At the vdW-DF3-opt2 level, Sc8BiSb3S4 (space group Fmm2) shows a density of states N(E) averaged over approximately E$_F$ ± 0.4 eV of 0.516 states/eV per atom and a Sc$_2$SbS–Sc$_2$BiS mixing energy (Pmmn endmembers as reference) of 1.840 meV/atom.
At the r²SCAN level, Cd substituting for Ti in TiAl$_2$ (space group C2/m) (1/18 substitution) shows a density of states N(E) averaged over approximately E$_F$ ± 0.4 eV of 0.443 states/eV per atom.
At the DFT-LDA level, a neutral Y vacancy defect in Sr$_3$Mg$_4$Y (space group P4/mmm) (cell size N$_{atoms}$ = 32) shows a density of states N(E) averaged over approximately E$_F$ ± 0.4 eV of 0.913 states/eV per atom.
At the GGA-PBEsol level, the neutral O interstitial in Ta$_{13}$W$_3$ (space group Amm2) (cell size N$_{atoms}$ = 32) shows a density of states N(E) averaged over approximately E$_F$ ± 0.4 eV of 0.972 states/eV per atom.